DFT-r2SCAN predicts that neutral antimony on the arsenic site in InGaAsSb (space group Pmn2_1, orthorhombic) (32-site supercell, all Δμ = 0 relative to the elemental phases) has a ΔEf of 0.33 eV.
DFT-HSE06 gives neutral silicon on the tin site (next to 1 C) in Sn2Si4C3Ge3 (space group Pm, monoclinic) (24-site supercell, all Δμ = 0 relative to the elemental phases) (remark: doubtful: it includes the strain energy of another functional's geometry) a ΔEf of -0.86 eV.
DFT (LDA) gives a neutral Cs vacancy (site 1 of 2) in CsC (space group P31m) (36-atom cell, C-rich) (remark: doubtful: it includes the strain energy of another functional's geometry) a ΔEf of 3.78 eV.
MACE-MPA-0 (machine-learned potential) gives the neutral aluminum vacancy (4-fold site) in SrMgAl3 (space group I-4m2, tetragonal) (45-site supercell, all Δμ = 0 relative to the elemental phases) a ΔEf of 1.70 eV.
MACE-MPA-0 (machine-learned potential) predicts that neutral tantalum on the zirconium site in Zr4TaN4 (space group I4/m, tetragonal) (36-site supercell, all Δμ = 0 relative to the elemental phases) has a ΔEf of 1.17 eV.
DFT-HSE06 gives a neutral Cu interstitial in Cu3TeS3F (space group R3m) (32-atom cell, from the pure elements) (remark: doubtful: it includes the strain energy of another functional's geometry) a ΔEf of 1.67 eV.
DFT-PBEsol gives a neutral Pt vacancy in Mo2RhPt (space group Pmm2) (32-atom cell, from the pure elements) a ΔEf of 3.87 eV.
DFT-r2SCAN predicts that a neutral In-on-Zn antisite in Ag3Zn3In (space group P63/m) (28-atom cell, from the pure elements) has a ΔEf of 0.30 eV.
DFT-PBEsol gives the neutral iron vacancy (next to 8 Fe) in Fe6AlSn (space group P4/mmm, tetragonal) (32-site supercell, all Δμ = 0 relative to the elemental phases) a ΔEf of 2.15 eV.
DFT-r2SCAN predicts that the neutral cadmium vacancy in PbCdSn2Te4 (space group P2/m, monoclinic) (32-site supercell, all Δμ = 0 relative to the elemental phases) (remark: doubtful) has a ΔEf of 1.03 eV.
SevenNet-l3i5 (machine-learned potential) predicts that neutral molybdenum on the tungsten site (8-fold site) in Ta2W3Mo2 (space group C2/m, monoclinic) (28-site supercell, all Δμ = 0 relative to the elemental phases) has a ΔEf of -0.12 eV.
DFT-HSE06 predicts that the neutral zinc vacancy in ordered Mg0.875Zn0.125 (space group P3m1, trigonal) (supercell of 72 atoms, under magnesium-rich conditions) (remark: doubtful: it includes the strain energy of another functional's geometry) has a ΔEf of 0.83 eV.